When the orthorhombic antipolar polymorph of HfO2 with Pbca symmetry (polar-phase (111) in-plane lattice, ε_∥ = 0%, this phase in its lowest-energy epitaxial orientation) is calculated with DFT (r2SCAN) (remark: not checked against measurements), the min(a_pc, b_pc, c_pc) is 5.015 Å, the intermediate-length cell edge in the pseudocubic setting is 5.062 Å and the longest pseudocubic lattice constant is 5.236 Å.
When yttrium-doped ZrO2, monoclinic P21/c polymorph, 12.5% cation-site substitution, 3.12% of O sites vacant as compensation (unstressed, disorder represented by a single Zr28Y4O62 quasirandom cell) is calculated with hybrid DFT (HSE06) (remark: not checked against measurements), the min(a_pc, b_pc, c_pc) is 5.192 Å, the intermediate-length cell edge in the pseudocubic setting is 5.219 Å and the longest pseudocubic lattice constant is 5.343 Å.
When polar orthorhombic (Pca21) Hf0.5Zr0.5O2 (clamped to the polar phase's (111) plane at +3% biaxial strain, in its own lowest orientation, one quasi-random Hf16Zr16O64 cell) is calculated with DFT (LDA) (remark: not checked against measurements), the min(a_pc, b_pc, c_pc) is 5.061 Å, the intermediate-length cell edge in the pseudocubic setting is 5.061 Å and the longest pseudocubic lattice constant is 5.266 Å.
When Ga:HfO2 in the antipolar Pbca phase, 18.8 cation% Ga, with compensating V_O on 4.69% of O sites (unstressed, disorder represented by a single Hf26Ga6O61 quasirandom cell) is calculated with DFT (PBEsol) (remark: not checked against measurements), the min(a_pc, b_pc, c_pc) is 4.982 Å, the intermediate-length cell edge in the pseudocubic setting is 5.027 Å and the longest pseudocubic lattice constant is 5.163 Å.
When scandium-doped ZrO2, monoclinic P21/c polymorph, 6.25% cation-site substitution, 1.56% of O sites vacant as compensation (on a (001) polar-phase template at 0% epitaxial strain, in its own energetically favored orientation, one Zr30Sc2O63 quasirandom configuration) is calculated with DFT (r2SCAN) (remark: not checked against measurements), the min(a_pc, b_pc, c_pc) is 5.071 Å, the intermediate-length cell edge in the pseudocubic setting is 5.276 Å and the longest pseudocubic lattice constant is 5.315 Å.
When monoclinic (P21/c) ZrO2 with Y on 12.5% of the cation sites and compensating vacancies on 3.12% of the O sites, with the dopants clustered on neighbouring sites (stress-free, Zr28Y4O62 cell) is calculated with DFT (r2SCAN), the min(a_pc, b_pc, c_pc) is 5.206 Å, the intermediate-length cell edge in the pseudocubic setting is 5.233 Å and the longest pseudocubic lattice constant is 5.367 Å.
When tetragonal (P42/nmc) HfO2 with Sr on 3.12% of the cation sites and compensating vacancies on 1.56% of the O sites (clamped to the polar phase's (111) plane at -3% biaxial strain, in its own lowest orientation, one quasi-random Hf31SrO63 cell) is calculated with r2SCAN+rVV10 (remark: not checked against measurements; the tetragonal cell is distorted, and is tetragonal only on average), the min(a_pc, b_pc, c_pc) is 5.086 Å, the intermediate-length cell edge in the pseudocubic setting is 5.094 Å and the longest pseudocubic lattice constant is 5.212 Å.
When P21/c Hf0.5Zr0.5O2 with 6.25% of the cations replaced by Sn (on a (001) polar-phase template at -2% epitaxial strain, in its own energetically favored orientation, one Hf15Zr15Sn2O64 quasirandom configuration) is calculated with r2SCAN+rVV10 (remark: not checked against measurements), the min(a_pc, b_pc, c_pc) is 4.936 Å, the intermediate-length cell edge in the pseudocubic setting is 5.150 Å and the longest pseudocubic lattice constant is 5.348 Å.
When scandium-doped tetragonal Hf0.5Zr0.5O2 (space group P42/nmc) with Sc on 6.25% of its cation sites and compensating vacancies on 1.56% of its O sites (on a (111) polar-phase template at +3% epitaxial strain, in its own energetically favored orientation, one Hf15Zr15Sc2O63 quasirandom configuration) is calculated with DFT (LDA) (remark: not checked against measurements; the tetragonal cell is distorted, and is tetragonal only on average), the min(a_pc, b_pc, c_pc) is 5.049 Å, the intermediate-length cell edge in the pseudocubic setting is 5.089 Å and the longest pseudocubic lattice constant is 5.164 Å.
We ran DFT (r2SCAN) on Ba:ZrO2 in the antipolar Pbca phase, 3.12 cation% Ba, with compensating V_O on 1.56% of O sites (on a (001) polar-phase template at -2% epitaxial strain, in its own energetically favored orientation, one Zr31BaO63 quasirandom configuration) (remark: not checked against measurements) and found that its min(a_pc, b_pc, c_pc) is 4.973 Å, its intermediate-length cell edge in the pseudocubic setting is 5.202 Å and its longest pseudocubic lattice constant is 5.303 Å.
When P21/c monoclinic ZrO2 with 6.25% Al and 6.25% Ga cation-site substitution and 3.12% compensating O-site vacancies (unstressed, disorder represented by a single Zr28Al2Ga2O62 quasirandom cell) is calculated with hybrid DFT (HSE06) (remark: not checked against measurements), the min(a_pc, b_pc, c_pc) is 5.117 Å, the intermediate-length cell edge in the pseudocubic setting is 5.148 Å and the longest pseudocubic lattice constant is 5.303 Å.
We ran DFT (PBEsol) on ZrO2:Ba,Mo (6.25 and 6.25 cat%, respectively) in the monoclinic P21/c phase (unstressed, disorder represented by a single Zr28Ba2Mo2O64 quasirandom cell) (remark: not checked against measurements) and found that its min(a_pc, b_pc, c_pc) is 5.193 Å, its intermediate-length cell edge in the pseudocubic setting is 5.199 Å and its longest pseudocubic lattice constant is 5.412 Å.
We ran DFT (PBEsol) on antipolar orthorhombic (Pbca) HfO2 with In on 6.25% of the cation sites and Nb on 6.25% of the cation sites (stress-free, one quasi-random Hf28In2Nb2O64 cell) (remark: not checked against measurements) and found that its min(a_pc, b_pc, c_pc) is 4.989 Å, its intermediate-length cell edge in the pseudocubic setting is 5.047 Å and its longest pseudocubic lattice constant is 5.216 Å.
When monoclinic (P21/c) ZrO2 with Ti on 6.25% of the cation sites (clamped to the polar phase's (111) plane at -1% biaxial strain, in its own lowest orientation, one quasi-random Zr30Ti2O64 cell) is calculated with r2SCAN+rVV10 (remark: not checked against measurements; the monoclinic phase is strongly distorted), the min(a_pc, b_pc, c_pc) is 5.060 Å, the intermediate-length cell edge in the pseudocubic setting is 5.165 Å and the longest pseudocubic lattice constant is 5.377 Å.
We ran DFT (LDA) on Ni:HfO2 in the antipolar Pbca phase, 6.25 cation% Ni, with compensating V_O on 3.12% of O sites (unstressed, disorder represented by a single Hf30Ni2O62 quasirandom cell) (remark: not checked against measurements) and found that its min(a_pc, b_pc, c_pc) is 4.937 Å, its intermediate-length cell edge in the pseudocubic setting is 5.015 Å and its longest pseudocubic lattice constant is 5.155 Å.
We ran DFT (PBEsol) on strontium-doped tetragonal ZrO2 (space group P42/nmc) with Sr on 6.25% of its cation sites and compensating vacancies on 3.12% of its O sites (on a (001) polar-phase template at 0% epitaxial strain, in its own energetically favored orientation, one Zr30Sr2O62 quasirandom configuration) (remark: not checked against measurements; the tetragonal cell is distorted, and is tetragonal only on average) and found that its min(a_pc, b_pc, c_pc) is 5.056 Å, its intermediate-length cell edge in the pseudocubic setting is 5.120 Å and its longest pseudocubic lattice constant is 5.279 Å.
We ran hybrid DFT (HSE06) on baddeleyite-type (P21/c) Hf0.5Zr0.5O2 with 12.5% P substitution and 3.12% charge-compensating vacancies, both as a share of cation sites (unstressed, disorder represented by a single Zr14Hf13P4O64 quasirandom cell) (remark: not checked against measurements) and found that its min(a_pc, b_pc, c_pc) is 5.099 Å, its intermediate-length cell edge in the pseudocubic setting is 5.119 Å and its longest pseudocubic lattice constant is 5.330 Å.
When tetragonal (P42/nmc) HfO2 with Ca on 3.12% of the cation sites and compensating vacancies on 1.56% of the O sites (clamped to the polar phase's (111) plane at -2% biaxial strain, in its own lowest orientation, one quasi-random Hf31CaO63 cell) is calculated with r2SCAN+rVV10 (remark: not checked against measurements; the tetragonal cell is distorted, and is tetragonal only on average), the min(a_pc, b_pc, c_pc) is 5.095 Å, the intermediate-length cell edge in the pseudocubic setting is 5.095 Å and the longest pseudocubic lattice constant is 5.236 Å.
We ran DFT (PBEsol) on lutetium-doped tetragonal ZrO2 (space group P42/nmc) with Lu on 18.8% of its cation sites and compensating vacancies on 4.69% of its O sites (unstressed, disorder represented by a single Zr26Lu6O61 quasirandom cell) (remark: not checked against measurements; nearer to cubic than to tetragonal) and found that its min(a_pc, b_pc, c_pc) is 5.100 Å, its intermediate-length cell edge in the pseudocubic setting is 5.120 Å and its longest pseudocubic lattice constant is 5.122 Å.
We ran DFT (PBEsol) on non-polar orthorhombic (Pbcn) HfO2 with N on 9.38% of the anion sites and compensating vacancies on 4.69% of the O sites (no external stress, supercell composition Hf32O55N6) (remark: not checked against measurements) and found that its min(a_pc, b_pc, c_pc) is 4.988 Å, its intermediate-length cell edge in the pseudocubic setting is 5.218 Å and its longest pseudocubic lattice constant is 5.647 Å.
When tetragonal (P42/nmc) Hf0.5Zr0.5O2 with Mg on 3.12% of the cation sites, compensating vacancies on 1.56% of the O sites and uncompensated vacancies on 3.12% of the O sites (stress-free, one quasi-random Zr16Hf15MgO61 cell) is calculated with DFT (PBEsol) (remark: not checked against measurements; the tetragonal cell is distorted, and is tetragonal only on average), the min(a_pc, b_pc, c_pc) is 5.063 Å, the intermediate-length cell edge in the pseudocubic setting is 5.075 Å and the longest pseudocubic lattice constant is 5.141 Å.
We ran DFT (PBEsol) on antipolar orthorhombic (Pbca) HfO2 with Y on 12.5% of the cation sites and F on 6.25% of the anion sites (stress-free, one quasi-random Hf28Y4O60F4 cell) (remark: not checked against measurements) and found that its min(a_pc, b_pc, c_pc) is 5.045 Å, its intermediate-length cell edge in the pseudocubic setting is 5.102 Å and its longest pseudocubic lattice constant is 5.245 Å.
When Si-doped antipolar orthorhombic HfO2 (Pbca, 12.5% cation substitution, dopants filling neighboring cation planes one after another, planes normal to the polar-phase b axis) (no external stress, supercell composition Hf28Si4O64) is calculated with DFT (r2SCAN) (remark: not checked against measurements), the min(a_pc, b_pc, c_pc) is 4.951 Å, the intermediate-length cell edge in the pseudocubic setting is 5.073 Å and the longest pseudocubic lattice constant is 5.181 Å.
We ran hybrid DFT (HSE06) on oxygen-deficient m-Hf0.75Zr0.25O2, S.G. P21/c, 4.69% of the oxygen sublattice vacant without charge compensation (unstressed, disorder represented by a single Hf24Zr8O61 quasirandom cell) (remark: not checked against measurements) and found that its min(a_pc, b_pc, c_pc) is 5.128 Å, its intermediate-length cell edge in the pseudocubic setting is 5.180 Å and its longest pseudocubic lattice constant is 5.287 Å.